Sb5Ti11 [C2], neutral titanium-on-antimony antisite (site 2 of 2), periodic cell with 32 atoms
functional: DFT-HSE06
density of states within about 0.4 eV of the Fermi energy: 0.643 states/eV per atom

chalcostibite CuS2Sb
functional: TASK
calculated maximum gap around the Fermi energy: 1.275 eV
calculated occupied-unoccupied gap: 1.275 eV
expt.: band gap 1.5 eV

GePd4(100) [Cmmm], 8.0 Å thick layer
functional: DFT-HSE06
calculated E_gap: 0.00 eV

Au3In3Pd2 [P31m], neutral gold-on-palladium antisite, periodic cell with 24 atoms
functional: r2SCAN+SOC
density of states within about 0.4 eV of the Fermi energy: 0.241 states/eV per atom